Relaxed structures from a DFT study of SiCl4 adsorbed on Si-terminated tetragonal MoSi2(112) precovered with 3.6 (Cp) per nm²

They can include metastable forms and reference structures, such as a clean host or a free molecule. Learned potentials proposed many of the starting structures, and made any amorphous part.

A slab (C30Cl4H30Mo32Si81), relaxed in rev-vdW-DF2 with the first 64 atoms held:
177
Lattice="12.8556 0 0 -0.0108 12.8556 0 0 0 32.5" pbc="T T F"
Si 0.033 0.033 6
Si 6.461 0.033 6
Si 3.244 3.247 6
Si 9.672 3.247 6
Si 0.028 6.461 6
Si 6.456 6.461 6
Si 3.239 9.675 6
Si 9.667 9.675 6
Si 4.03 0.817 6.672
Si 10.458 0.817 6.672
Si 0.814 4.031 6.672
Si 7.242 4.031 6.672
Si 4.025 7.245 6.672
Si 10.453 7.245 6.672
Si 0.808 10.459 6.672
Si 7.236 10.459 6.672
Mo 1.63 1.631 7.321
Mo 8.058 1.631 7.321
Mo 4.841 4.845 7.321
Mo 11.269 4.845 7.321
Mo 1.624 8.059 7.321
Mo 8.052 8.059 7.321
Mo 4.836 11.273 7.321
Mo 11.263 11.273 7.321
Si 5.657 2.445 7.968
Si 12.085 2.445 7.968
Si 2.44 5.659 7.968
Si 8.868 5.659 7.968
Si 5.652 8.873 7.968
Si 12.079 8.873 7.968
Si 2.435 12.087 7.968
Si 8.863 12.087 7.968
Si 0.015 0.015 8.641
Si 6.443 0.015 8.641
Si 3.226 3.229 8.641
Si 9.654 3.229 8.641
Si 0.01 6.443 8.641
Si 6.438 6.443 8.641
Si 3.221 9.657 8.641
Si 9.649 9.657 8.641
Mo 4.042 0.829 9.289
Mo 10.47 0.829 9.289
Mo 0.826 4.043 9.289
Mo 7.253 4.043 9.289
Mo 4.037 7.257 9.289
Mo 10.465 7.257 9.289
Mo 0.82 10.471 9.289
Mo 7.248 10.471 9.289
Si 1.642 1.643 9.937
Si 8.069 1.643 9.937
Si 4.853 4.857 9.937
Si 11.281 4.857 9.937
Si 1.636 8.071 9.937
Si 8.064 8.071 9.937
Si 4.847 11.285 9.937
Si 11.275 11.285 9.937
Si 5.639 2.427 10.609
Si 12.066 2.427 10.609
Si 2.422 5.641 10.609
Si 8.85 5.641 10.609
Si 5.633 8.855 10.609
Si 12.061 8.855 10.609
Si 2.417 12.069 10.609
Si 8.845 12.069 10.609
Mo 6.443 0.023 11.242
Mo 9.654 3.226 11.246
Mo 6.438 6.452 11.242
Mo 9.649 9.654 11.246
Mo 0.013 0.015 11.262
Mo 3.234 3.228 11.268
Mo 0.008 6.442 11.262
Mo 3.228 9.656 11.268
Si 7.23 4.026 11.836
Si 7.225 10.454 11.836
Si 4.028 0.814 11.864
Si 10.456 0.812 11.861
Si 0.808 4.032 11.871
Si 4.024 7.24 11.864
Si 10.451 7.24 11.861
Si 0.802 10.46 11.87
Si 1.627 1.632 12.749
Si 8.075 1.619 12.736
Si 8.07 8.046 12.736
Si 1.62 8.059 12.747
Si 11.273 4.845 12.764
Si 4.839 4.861 12.762
Si 4.833 11.287 12.758
Si 11.268 11.273 12.763
Mo 12.061 2.419 13.136
Mo 2.412 5.642 13.143
Mo 8.83 5.616 13.132
Mo 12.056 8.846 13.135
Mo 8.825 12.044 13.133
Mo 2.407 12.068 13.143
Mo 5.625 2.409 13.171
Mo 5.62 8.837 13.171
Si 6.46 0.037 13.845
Si 9.708 3.219 13.834
Si 6.453 6.468 13.85
Si 9.703 9.646 13.834
Si 0.036 0.039 13.861
Si 3.236 3.248 13.864
Si 0.032 6.465 13.861
Si 3.226 9.677 13.863
Si 7.253 3.972 14.281
Si 7.251 10.395 14.281
Si 4.013 0.746 14.476
Si 10.434 0.745 14.455
Si 0.805 3.977 14.47
Si 3.987 7.2 14.475
Si 10.434 7.171 14.457
Si 0.789 10.412 14.469
H 8.9 7.446 16.245
H 8.915 1.058 16.25
C 4.276 0.707 16.44
C 9.97 0.741 16.359
C 0.636 4.039 16.411
H 4.879 4.955 16.407
C 4.275 7.146 16.439
C 9.962 7.157 16.359
C 0.612 10.467 16.408
H 12.395 4.136 16.494
H 12.371 10.578 16.484
H 4.827 11.361 16.454
H 9.702 4.897 16.558
C 5.172 5.984 16.604
H 9.642 11.347 16.582
C 5.136 12.386 16.647
H 0.858 1.804 16.75
H 0.795 8.227 16.735
H 3.246 0.647 16.814
H 3.25 7.059 16.822
C 5.101 1.852 16.864
H 4.753 2.882 16.867
C 10.162 5.805 16.949
H 1.175 6.189 16.893
C 5.084 8.299 16.868
H 4.714 9.32 16.9
H 1.182 12.605 16.905
C 1.204 2.803 17.005
C 6.402 6.435 17.017
C 1.156 9.219 16.998
C 10.126 12.247 16.962
H 10.883 2.701 17.065
C 1.374 5.135 17.076
H 10.807 9.134 17.103
C 1.362 11.547 17.084
C 6.363 12.819 17.085
C 6.342 1.402 17.22
C 10.789 1.627 17.216
H 7.284 5.818 17.195
C 6.343 7.869 17.186
C 10.744 8.056 17.237
H 7.227 12.189 17.3
H 7.173 8.499 17.51
H 7.175 2.021 17.553
C 2.178 3.152 17.895
C 2.282 4.6 17.939
C 2.128 9.546 17.897
C 11 5.916 18.018
C 2.256 10.992 17.951
C 10.976 12.346 18.024
C 11.396 0.875 18.178
C 11.364 7.31 18.195
H 2.788 2.467 18.483
H 2.721 8.849 18.487
H 11.353 5.098 18.647
H 2.982 5.155 18.564
H 2.962 11.531 18.582
H 11.315 11.525 18.657
H 12.089 1.241 18.936
H 12.037 7.687 18.965
Cl 8.829 3.233 19.63
Cl 5.644 4.135 19.907
Cl 8.055 6.404 20.288
Si 7.529 4.465 20.607
Cl 7.588 4.063 22.602

A slab (C30Cl4H30Mo32Si81), relaxed in rev-vdW-DF2 with the first 64 atoms held:
177
Lattice="12.8556 0 0 -0.0108 12.8556 0 0 0 32.5" pbc="T T F"
Si 0.033 0.033 6
Si 6.461 0.033 6
Si 3.244 3.247 6
Si 9.672 3.247 6
Si 0.028 6.461 6
Si 6.456 6.461 6
Si 3.239 9.675 6
Si 9.667 9.675 6
Si 4.03 0.817 6.672
Si 10.458 0.817 6.672
Si 0.814 4.031 6.672
Si 7.242 4.031 6.672
Si 4.025 7.245 6.672
Si 10.453 7.245 6.672
Si 0.808 10.459 6.672
Si 7.236 10.459 6.672
Mo 1.63 1.631 7.321
Mo 8.058 1.631 7.321
Mo 4.841 4.845 7.321
Mo 11.269 4.845 7.321
Mo 1.624 8.059 7.321
Mo 8.052 8.059 7.321
Mo 4.836 11.273 7.321
Mo 11.263 11.273 7.321
Si 5.657 2.445 7.968
Si 12.085 2.445 7.968
Si 2.44 5.659 7.968
Si 8.868 5.659 7.968
Si 5.652 8.873 7.968
Si 12.079 8.873 7.968
Si 2.435 12.087 7.968
Si 8.863 12.087 7.968
Si 0.015 0.015 8.641
Si 6.443 0.015 8.641
Si 3.226 3.229 8.641
Si 9.654 3.229 8.641
Si 0.01 6.443 8.641
Si 6.438 6.443 8.641
Si 3.221 9.657 8.641
Si 9.649 9.657 8.641
Mo 4.042 0.829 9.289
Mo 10.47 0.829 9.289
Mo 0.826 4.043 9.289
Mo 7.253 4.043 9.289
Mo 4.037 7.257 9.289
Mo 10.465 7.257 9.289
Mo 0.82 10.471 9.289
Mo 7.248 10.471 9.289
Si 1.642 1.643 9.937
Si 8.069 1.643 9.937
Si 4.853 4.857 9.937
Si 11.281 4.857 9.937
Si 1.636 8.071 9.937
Si 8.064 8.071 9.937
Si 4.847 11.285 9.937
Si 11.275 11.285 9.937
Si 5.639 2.427 10.609
Si 12.066 2.427 10.609
Si 2.422 5.641 10.609
Si 8.85 5.641 10.609
Si 5.633 8.855 10.609
Si 12.061 8.855 10.609
Si 2.417 12.069 10.609
Si 8.845 12.069 10.609
Mo 0.016 0.023 11.242
Mo 3.225 3.228 11.24
Mo 0.009 6.451 11.241
Mo 3.222 9.655 11.247
Mo 6.442 0.014 11.261
Mo 9.661 3.226 11.264
Mo 6.434 6.443 11.263
Mo 9.657 9.655 11.27
Si 0.807 4.022 11.836
Si 0.798 10.454 11.841
Si 4.032 0.807 11.859
Si 10.455 0.814 11.865
Si 7.236 4.029 11.869
Si 4.023 7.242 11.863
Si 10.446 7.246 11.865
Si 7.23 10.459 11.873
Si 1.646 1.621 12.736
Si 11.263 4.856 12.746
Si 1.645 8.053 12.737
Si 8.053 1.63 12.762
Si 4.848 4.845 12.757
Si 8.052 8.06 12.766
Si 4.842 11.277 12.772
Si 11.262 11.289 12.761
Mo 5.628 2.42 13.128
Mo 2.401 5.616 13.134
Mo 8.839 5.636 13.14
Mo 5.627 8.845 13.137
Mo 2.398 12.046 13.136
Mo 8.838 12.068 13.145
Mo 12.053 2.411 13.171
Mo 12.05 8.838 13.172
Si 0.033 0.036 13.846
Si 3.266 3.24 13.82
Si 0.026 6.467 13.826
Si 3.279 9.655 13.838
Si 6.455 0.045 13.865
Si 9.657 3.243 13.859
Si 6.458 6.465 13.864
Si 9.666 9.672 13.872
Si 0.777 4.007 14.289
Si 0.827 10.39 14.292
Si 3.929 0.844 14.45
Si 10.446 0.745 14.481
Si 7.206 3.994 14.467
Si 10.473 7.122 14.48
Si 4.003 7.164 14.458
Si 7.227 10.412 14.472
H 2.381 0.811 16.248
H 10.729 4.727 16.328
H 2.551 7.667 16.278
C 10.715 0.687 16.446
C 3.481 0.824 16.353
C 6.992 3.96 16.401
C 10.67 6.992 16.432
C 3.546 7.188 16.365
C 7.095 10.435 16.424
H 11.307 11.346 16.425
H 5.888 3.963 16.462
H 2.866 5.022 16.547
H 6.002 10.526 16.535
H 7.35 1.727 16.607
C 11.245 5.638 16.62
H 3.841 11.452 16.649
C 11.597 12.376 16.628
H 7.347 8.19 16.682
H 9.688 0.602 16.822
H 9.636 7.133 16.779
C 11.519 1.838 16.892
C 7.62 2.728 16.94
H 11.155 2.86 16.923
C 3.503 5.815 16.937
H 3.767 2.993 16.976
H 7.38 6.107 17.031
C 11.697 7.904 16.975
H 11.598 8.988 17.013
C 7.69 9.185 16.961
C 4.05 12.467 16.984
H 7.636 12.571 16.954
H 4.76 8.96 17.112
C 7.851 11.514 17.094
C 12.817 12.827 17.069
C 12.77 1.406 17.236
C 4.008 1.947 17.157
C 7.633 5.058 17.16
C 12.493 5.76 17.164
C 4.506 7.91 17.23
H 0.837 12.21 17.267
H 0.319 4.942 17.402
C 12.773 7.165 17.382
H 0.741 2.03 17.577
H 0.839 7.553 17.812
C 8.697 9.514 17.821
C 8.529 3.08 17.894
C 8.794 10.959 17.907
C 4.871 0.002 18.01
C 8.533 4.526 18.034
C 4.376 5.747 17.98
C 4.834 1.448 18.121
C 5.003 7.045 18.158
H 9.335 8.819 18.365
H 9.156 2.4 18.47
H 9.515 11.497 18.522
H 4.585 4.868 18.591
Cl 1.92 10.025 18.568
H 5.453 12.201 18.645
H 9.172 5.082 18.72
H 5.4 2.031 18.848
H 5.753 7.278 18.914
Si 2.688 9.503 20.386
Cl 4.685 9.896 20.438
Cl 2.355 7.523 20.707
Cl 1.755 10.598 21.825

A slab (C30Cl4H30Mo32Si81), relaxed in rev-vdW-DF2 with the first 64 atoms held:
177
Lattice="12.8556 0 0 -0.0108 12.8556 0 0 0 32.5" pbc="T T F"
Si 0.033 0.033 6
Si 6.461 0.033 6
Si 3.244 3.247 6
Si 9.672 3.247 6
Si 0.028 6.461 6
Si 6.456 6.461 6
Si 3.239 9.675 6
Si 9.667 9.675 6
Si 4.03 0.817 6.672
Si 10.458 0.817 6.672
Si 0.814 4.031 6.672
Si 7.242 4.031 6.672
Si 4.025 7.245 6.672
Si 10.453 7.245 6.672
Si 0.808 10.459 6.672
Si 7.236 10.459 6.672
Mo 1.63 1.631 7.321
Mo 8.058 1.631 7.321
Mo 4.841 4.845 7.321
Mo 11.269 4.845 7.321
Mo 1.624 8.059 7.321
Mo 8.052 8.059 7.321
Mo 4.836 11.273 7.321
Mo 11.263 11.273 7.321
Si 5.657 2.445 7.968
Si 12.085 2.445 7.968
Si 2.44 5.659 7.968
Si 8.868 5.659 7.968
Si 5.652 8.873 7.968
Si 12.079 8.873 7.968
Si 2.435 12.087 7.968
Si 8.863 12.087 7.968
Si 0.015 0.015 8.641
Si 6.443 0.015 8.641
Si 3.226 3.229 8.641
Si 9.654 3.229 8.641
Si 0.01 6.443 8.641
Si 6.438 6.443 8.641
Si 3.221 9.657 8.641
Si 9.649 9.657 8.641
Mo 4.042 0.829 9.289
Mo 10.47 0.829 9.289
Mo 0.826 4.043 9.289
Mo 7.253 4.043 9.289
Mo 4.037 7.257 9.289
Mo 10.465 7.257 9.289
Mo 0.82 10.471 9.289
Mo 7.248 10.471 9.289
Si 1.642 1.643 9.937
Si 8.069 1.643 9.937
Si 4.853 4.857 9.937
Si 11.281 4.857 9.937
Si 1.636 8.071 9.937
Si 8.064 8.071 9.937
Si 4.847 11.285 9.937
Si 11.275 11.285 9.937
Si 5.639 2.427 10.609
Si 12.066 2.427 10.609
Si 2.422 5.641 10.609
Si 8.85 5.641 10.609
Si 5.633 8.855 10.609
Si 12.061 8.855 10.609
Si 2.417 12.069 10.609
Si 8.845 12.069 10.609
Mo 0.016 0.023 11.242
Mo 3.226 3.227 11.243
Mo 0.009 6.451 11.242
Mo 3.221 9.654 11.247
Mo 6.441 0.014 11.262
Mo 9.662 3.227 11.267
Mo 6.435 6.442 11.263
Mo 9.656 9.655 11.268
Si 0.803 4.025 11.835
Si 0.797 10.454 11.837
Si 4.03 0.81 11.86
Si 10.456 0.812 11.864
Si 7.235 4.032 11.87
Si 4.022 7.241 11.862
Si 10.451 7.242 11.864
Si 7.229 10.46 11.872
Si 1.647 1.619 12.733
Si 1.642 8.047 12.736
Si 8.048 8.058 12.749
Si 8.054 1.63 12.751
Si 4.846 4.845 12.762
Si 11.265 4.859 12.758
Si 4.84 11.274 12.768
Si 11.262 11.287 12.762
Mo 5.632 2.418 13.131
Mo 2.401 5.616 13.132
Mo 8.839 5.639 13.143
Mo 5.628 8.845 13.136
Mo 2.398 12.045 13.133
Mo 8.836 12.068 13.144
Mo 12.053 2.408 13.171
Mo 12.048 8.836 13.172
Si 0.035 0.035 13.846
Si 3.276 3.224 13.827
Si 0.024 6.466 13.845
Si 3.279 9.645 13.838
Si 6.461 0.039 13.862
Si 9.664 3.244 13.863
Si 6.462 6.463 13.864
Si 9.657 9.674 13.865
Si 0.813 3.978 14.28
Si 0.836 10.384 14.283
Si 10.447 0.741 14.478
Si 3.979 0.784 14.452
Si 7.237 3.962 14.465
Si 4.016 7.152 14.458
Si 10.427 7.179 14.476
Si 7.226 10.406 14.472
H 2.415 0.932 16.221
C 3.502 0.774 16.349
H 2.527 7.541 16.282
C 10.72 0.692 16.445
C 7.051 3.996 16.402
H 11.216 4.911 16.43
C 3.557 7.146 16.369
C 10.686 7.121 16.44
C 7.064 10.457 16.416
H 11.325 11.359 16.418
H 5.955 4.106 16.478
H 3.079 4.921 16.53
H 5.97 10.577 16.503
C 11.54 5.93 16.634
H 3.5 11.363 16.614
C 11.61 12.389 16.622
H 7.214 1.752 16.699
H 7.247 8.213 16.73
H 9.694 0.602 16.821
H 9.655 7.072 16.812
C 11.52 1.85 16.879
H 11.146 2.87 16.905
C 3.639 5.768 16.926
H 7.639 6.123 16.926
C 11.528 8.251 16.872
H 11.196 9.286 16.885
H 7.645 12.59 16.92
C 7.584 2.736 16.977
H 4.098 2.861 17.03
C 7.609 9.203 16.997
C 3.849 12.33 16.978
C 12.833 12.847 17.047
C 7.807 5.062 17.095
C 12.775 6.341 17.07
H 4.62 9.01 17.123
C 7.824 11.531 17.091
C 12.778 1.426 17.211
C 4.165 1.787 17.2
C 12.765 7.779 17.216
C 4.458 7.94 17.233
H 0.863 12.236 17.224
H 0.775 5.697 17.275
H 0.747 2.059 17.541
H 0.753 8.383 17.547
C 8.553 3.044 17.886
C 8.589 9.524 17.889
C 8.723 10.97 17.948
C 8.693 4.489 17.958
C 4.527 5.767 17.96
C 4.662 12.573 18.045
C 5.043 7.111 18.144
C 4.861 1.15 18.183
H 9.136 2.336 18.472
H 9.186 8.823 18.472
H 4.819 4.903 18.558
H 9.402 5.013 18.598
H 9.437 11.503 18.577
H 5.112 11.823 18.695
H 5.478 1.628 18.944
H 5.78 7.398 18.892
Cl 1.58 10.488 19.421
Cl 2.092 7.311 20.261
Si 2.458 9.243 20.776
Cl 4.464 9.598 20.811
Cl 1.684 9.618 22.622

A slab (C30Cl4H30Mo32Si81), relaxed in rev-vdW-DF2 with the first 64 atoms held:
177
Lattice="12.8556 0 0 -0.0108 12.8556 0 0 0 32.5" pbc="T T F"
Si 0.033 0.033 6
Si 6.461 0.033 6
Si 3.244 3.247 6
Si 9.672 3.247 6
Si 0.028 6.461 6
Si 6.456 6.461 6
Si 3.239 9.675 6
Si 9.667 9.675 6
Si 4.03 0.817 6.672
Si 10.458 0.817 6.672
Si 0.814 4.031 6.672
Si 7.242 4.031 6.672
Si 4.025 7.245 6.672
Si 10.453 7.245 6.672
Si 0.808 10.459 6.672
Si 7.236 10.459 6.672
Mo 1.63 1.631 7.321
Mo 8.058 1.631 7.321
Mo 4.841 4.845 7.321
Mo 11.269 4.845 7.321
Mo 1.624 8.059 7.321
Mo 8.052 8.059 7.321
Mo 4.836 11.273 7.321
Mo 11.263 11.273 7.321
Si 5.657 2.445 7.968
Si 12.085 2.445 7.968
Si 2.44 5.659 7.968
Si 8.868 5.659 7.968
Si 5.652 8.873 7.968
Si 12.079 8.873 7.968
Si 2.435 12.087 7.968
Si 8.863 12.087 7.968
Si 0.015 0.015 8.641
Si 6.443 0.015 8.641
Si 3.226 3.229 8.641
Si 9.654 3.229 8.641
Si 0.01 6.443 8.641
Si 6.438 6.443 8.641
Si 3.221 9.657 8.641
Si 9.649 9.657 8.641
Mo 4.042 0.829 9.289
Mo 10.47 0.829 9.289
Mo 0.826 4.043 9.289
Mo 7.253 4.043 9.289
Mo 4.037 7.257 9.289
Mo 10.465 7.257 9.289
Mo 0.82 10.471 9.289
Mo 7.248 10.471 9.289
Si 1.642 1.643 9.937
Si 8.069 1.643 9.937
Si 4.853 4.857 9.937
Si 11.281 4.857 9.937
Si 1.636 8.071 9.937
Si 8.064 8.071 9.937
Si 4.847 11.285 9.937
Si 11.275 11.285 9.937
Si 5.639 2.427 10.609
Si 12.066 2.427 10.609
Si 2.422 5.641 10.609
Si 8.85 5.641 10.609
Si 5.633 8.855 10.609
Si 12.061 8.855 10.609
Si 2.417 12.069 10.609
Si 8.845 12.069 10.609
Mo 6.443 0.024 11.243
Mo 9.654 3.227 11.246
Mo 6.438 6.452 11.242
Mo 9.649 9.655 11.245
Mo 0.013 0.015 11.262
Mo 3.233 3.228 11.268
Mo 0.008 6.443 11.261
Mo 3.228 9.656 11.268
Si 7.23 4.027 11.837
Si 7.226 10.453 11.836
Si 4.029 0.814 11.864
Si 10.456 0.813 11.861
Si 0.807 4.033 11.871
Si 4.024 7.24 11.864
Si 10.451 7.24 11.861
Si 0.802 10.46 11.871
Si 1.626 1.632 12.747
Si 8.075 1.62 12.737
Si 8.069 8.047 12.736
Si 1.619 8.059 12.747
Si 11.273 4.847 12.766
Si 4.839 4.861 12.763
Si 4.832 11.288 12.759
Si 11.268 11.273 12.762
Mo 12.061 2.419 13.136
Mo 2.412 5.642 13.143
Mo 8.83 5.618 13.133
Mo 12.055 8.848 13.134
Mo 8.825 12.044 13.133
Mo 2.406 12.069 13.143
Mo 5.625 2.409 13.171
Mo 5.62 8.837 13.17
Si 6.457 0.04 13.848
Si 9.708 3.22 13.835
Si 6.452 6.468 13.85
Si 9.699 9.65 13.831
Si 0.036 0.039 13.861
Si 3.234 3.249 13.863
Si 0.028 6.468 13.861
Si 3.225 9.677 13.863
Si 7.256 3.97 14.281
Si 7.239 10.406 14.28
Si 10.438 0.74 14.455
Si 4.003 0.756 14.476
Si 0.801 3.981 14.471
Si 3.989 7.199 14.475
Si 10.415 7.194 14.456
Si 0.787 10.411 14.469
H 8.869 7.421 16.236
H 8.924 1.083 16.251
C 4.268 0.715 16.439
C 9.973 0.747 16.36
C 0.637 4.048 16.413
H 4.887 4.959 16.41
C 4.277 7.149 16.439
C 9.943 7.182 16.357
C 0.607 10.464 16.408
H 4.838 11.372 16.448
H 12.397 4.163 16.496
H 12.367 10.578 16.486
H 9.787 4.916 16.582
C 5.177 5.99 16.607
H 9.602 11.36 16.585
C 5.138 12.4 16.642
H 0.778 8.223 16.73
H 3.239 0.645 16.815
H 0.826 1.811 16.759
H 3.253 7.061 16.824
C 5.083 1.865 16.864
H 4.726 2.892 16.871
H 1.207 6.191 16.886
C 5.082 8.305 16.868
H 4.71 9.325 16.898
H 1.19 12.598 16.908
C 1.186 2.806 17.011
C 10.206 5.848 16.962
C 6.405 6.444 17.022
C 1.147 9.212 16.994
C 10.104 12.25 16.965
H 10.924 2.688 17.064
C 1.39 5.135 17.074
H 10.691 9.207 17.077
C 1.364 11.539 17.085
C 6.362 12.842 17.079
C 6.329 1.425 17.217
C 10.809 1.617 17.216
H 7.287 5.829 17.201
C 6.342 7.878 17.189
C 10.68 8.128 17.224
H 7.231 12.219 17.29
H 7.17 8.51 17.514
H 7.158 2.05 17.55
C 2.163 3.143 17.901
C 2.29 4.59 17.94
C 2.122 9.532 17.891
C 2.258 10.977 17.948
C 11.038 6.012 18.029
C 10.955 12.334 18.026
C 11.401 0.855 18.179
C 11.333 7.423 18.191
H 2.762 2.452 18.493
H 2.712 8.831 18.48
H 2.998 5.137 18.563
H 2.969 11.511 18.579
H 11.432 5.22 18.666
H 11.278 11.507 18.66
H 12.1 1.209 18.936
H 11.986 7.841 18.957
Cl 8.855 3.293 19.564
Cl 5.669 4.159 19.94
Cl 8.067 6.447 20.29
Si 7.57 4.498 20.593
Cl 7.688 4.068 22.579

A slab (C30Cl4H30Mo32Si81), relaxed in rev-vdW-DF2 with the first 64 atoms held:
177
Lattice="12.8556 0 0 -0.0108 12.8556 0 0 0 32.5" pbc="T T F"
Si 0.033 0.033 6
Si 6.461 0.033 6
Si 3.244 3.247 6
Si 9.672 3.247 6
Si 0.028 6.461 6
Si 6.456 6.461 6
Si 3.239 9.675 6
Si 9.667 9.675 6
Si 4.03 0.817 6.672
Si 10.458 0.817 6.672
Si 0.814 4.031 6.672
Si 7.242 4.031 6.672
Si 4.025 7.245 6.672
Si 10.453 7.245 6.672
Si 0.808 10.459 6.672
Si 7.236 10.459 6.672
Mo 1.63 1.631 7.32
Mo 8.058 1.631 7.32
Mo 4.841 4.845 7.32
Mo 11.269 4.845 7.32
Mo 1.624 8.059 7.32
Mo 8.052 8.059 7.32
Mo 4.836 11.273 7.32
Mo 11.263 11.273 7.32
Si 5.657 2.445 7.968
Si 12.085 2.445 7.968
Si 2.44 5.659 7.968
Si 8.868 5.659 7.968
Si 5.652 8.873 7.968
Si 12.079 8.873 7.968
Si 2.435 12.087 7.968
Si 8.863 12.087 7.968
Si 0.015 0.015 8.641
Si 6.443 0.015 8.641
Si 3.226 3.229 8.641
Si 9.654 3.229 8.641
Si 0.01 6.443 8.641
Si 6.438 6.443 8.641
Si 3.221 9.657 8.641
Si 9.649 9.657 8.641
Mo 4.042 0.829 9.289
Mo 10.47 0.829 9.289
Mo 0.826 4.043 9.289
Mo 7.253 4.043 9.289
Mo 4.037 7.257 9.289
Mo 10.465 7.257 9.289
Mo 0.82 10.471 9.289
Mo 7.248 10.471 9.289
Si 1.642 1.643 9.937
Si 8.069 1.643 9.937
Si 4.853 4.857 9.937
Si 11.281 4.857 9.937
Si 1.636 8.071 9.937
Si 8.064 8.071 9.937
Si 4.848 11.285 9.937
Si 11.275 11.285 9.937
Si 5.639 2.427 10.609
Si 12.066 2.427 10.609
Si 2.422 5.641 10.609
Si 8.85 5.641 10.609
Si 5.633 8.855 10.609
Si 12.061 8.855 10.609
Si 2.417 12.068 10.609
Si 8.844 12.068 10.609
Mo 0.015 0.024 11.242
Mo 3.227 3.227 11.246
Mo 0.01 6.451 11.241
Mo 3.22 9.655 11.242
Mo 6.441 0.015 11.263
Mo 9.661 3.228 11.269
Mo 6.436 6.443 11.261
Mo 9.656 9.655 11.268
Si 0.803 4.025 11.837
Si 0.799 10.452 11.836
Si 4.027 0.813 11.861
Si 10.455 0.814 11.865
Si 7.235 4.032 11.871
Si 4.025 7.237 11.858
Si 10.451 7.241 11.865
Si 7.23 10.46 11.871
Si 1.647 1.621 12.736
Si 1.641 8.048 12.732
Si 8.052 1.631 12.753
Si 4.846 4.848 12.768
Si 11.266 4.859 12.762
Si 8.048 8.058 12.754
Si 4.842 11.274 12.761
Si 11.26 11.288 12.758
Mo 5.631 2.418 13.133
Mo 2.402 5.618 13.132
Mo 8.841 5.64 13.145
Mo 5.625 8.847 13.132
Mo 2.397 12.044 13.133
Mo 8.835 12.067 13.145
Mo 12.053 2.409 13.171
Mo 12.049 8.837 13.171
Si 0.029 0.041 13.844
Si 3.279 3.223 13.834
Si 0.026 6.465 13.844
Si 3.266 9.66 13.822
Si 6.464 0.037 13.864
Si 9.659 3.247 13.867
Si 6.45 6.472 13.863
Si 9.656 9.673 13.865
Si 0.825 3.972 14.284
Si 0.794 10.419 14.282
Si 3.943 7.239 14.449
Si 4.007 0.748 14.458
Si 10.434 0.753 14.479
Si 7.208 3.994 14.466
Si 10.437 7.178 14.482
Si 7.218 10.402 14.471
H 2.362 7.374 16.205
H 2.491 1.097 16.252
C 3.45 7.232 16.341
C 3.534 0.744 16.363
C 10.704 0.691 16.439
C 7.043 4.03 16.412
H 11.289 4.925 16.424
C 10.708 7.123 16.443
C 7.029 10.429 16.41
H 11.236 11.339 16.428
H 5.951 4.164 16.505
H 5.931 10.531 16.485
H 3.126 11.362 16.526
H 3.495 4.967 16.614
C 11.586 5.949 16.641
C 11.553 12.359 16.64
H 7.192 1.783 16.714
H 7.209 8.185 16.706
H 9.674 0.633 16.814
H 9.679 7.05 16.819
C 11.535 1.824 16.888
H 11.199 2.857 16.9
H 7.669 6.151 16.908
C 11.518 8.267 16.899
H 11.162 9.294 16.916
C 3.64 12.232 16.935
H 7.601 12.561 16.939
C 7.584 2.765 16.968
C 3.828 5.941 16.975
C 7.573 9.172 16.983
H 4.018 9.331 17.012
H 4.501 2.655 17.132
C 7.838 5.088 17.067
C 12.802 6.383 17.108
C 7.778 11.5 17.104
C 12.777 12.774 17.099
C 4.373 1.581 17.25
C 4.1 8.259 17.184
C 12.767 1.357 17.254
H 0.81 5.754 17.324
C 12.756 7.82 17.27
H 0.777 12.134 17.316
H 0.747 1.963 17.606
H 0.726 8.437 17.628
C 8.601 3.066 17.825
C 8.764 4.507 17.882
C 8.543 9.487 17.887
C 4.643 6.201 18.037
C 8.673 10.932 17.962
C 4.485 12.275 18.003
C 4.948 0.786 18.195
C 4.809 7.638 18.169
H 9.201 2.355 18.392
H 9.513 5.026 18.48
H 9.137 8.782 18.47
H 4.791 11.427 18.618
H 9.38 11.461 18.6
H 5.111 5.461 18.685
H 5.419 8.128 18.926
H 5.648 1.108 18.966
Cl 6.231 3.695 20.64
Cl 7.606 6.737 20.604
Cl 9.427 4.09 21.481
Si 7.572 4.93 21.546
Cl 7.026 5.203 23.488
